DFT results

With DFT (PBE), we obtain for the (010) surface of Ni2GeSi (Pmc21) (5.6 Å film) a DOS at E$_{F}$ of 0.650 states/eV per atom.
With DFT (r2SCAN), we obtain for InGaSbAs (R3m) a DOS at E$_{F}$ of 0.063 states/eV per atom.
Calculations on a (10$\bar{1}$0) slab of Mn$_{3}$Pt (#194) (8.9 Å film) with DFT (PBE) (remark: doubtful) yield a DOS at E$_{F}$ of 0.848 states/eV per atom.
With DFT (PBEsol), we obtain for a (101) slab of δ′-Ti$_{2}$N (11.2 Å film) a DOS at E$_{F}$ of 0.792 states/eV per atom.